[HSE06@PBE] GaAlSb2 in P3m1, +1% uniaxial strain along [1-100]: calculated band gap = 0.7 eV
[PW91] SiGeO4 in P21, -3% biaxial strain in the (001) plane: effective mass of electrons = 0.62 mₑ
[r2SCAN meta-GGA] Pt₂Sb₃ in P6₃/mmc, No. 194 (remark: doubtful): electronic DOS in a window of about ±0.2 eV centered on the Fermi energy = 0.554 states/eV per atom
[DFT (PBEsol)] A-La₂O₃, -3% biaxial strain in the (0001) plane: ε(0) = 23 [lab value: unstrained La2O3 (hexagonal, P-3m1): static permittivity = 30]
[r2SCAN meta-GGA] Cd₂Zn₄S₃Te₃ in Cm, No. 8, +1% biaxial strain in the (001) plane: effective mass of electrons = 0.14 mₑ
[DFT (PBEsol)] Al2NP in P3m1, -1.2% biaxial strain in the (0001) plane: lowest zone-center optical phonon frequency (negative if imaginary) = 144.2 cm^-1
[DFT-LDA] matlockite (PbFCl) in P4/nmm, +3% biaxial strain in the (001) plane: effective mass of electrons = 0.43 mₑ
[optB88-vdW] Hf3BC2 in I4/mmm, at 16 GPa: electronic DOS in a window of about ±0.2 eV centered on the Fermi energy = 0.259 states/eV per atom